According to r2SCAN-D4//PBE0-D3(BJ), the gas-phase reaction GaH2(SiMe3) → GaH + SiHMe3 (remark: not checked against measurements) has an activation enthalpy at 298 K (one step) of 126.3 kJ/mol. According to BEEF-vdW on rev-vdW-DF2 geometries, an ordered monolayer of the phosphonic acid C11H25O3P (R-PO(OH)2 → RPO3H* + ½ H2, R = undecyl) on clean (100) facet of TiN (coverage 3.74 molecules nm⁻², 1 per surface cell) (remark: not checked against measurements) has a reaction energy per molecule (from the uncoated surface and the gas, negative if favourable) of -3.27 eV and a work function of the uncoated surface of 3.15 eV.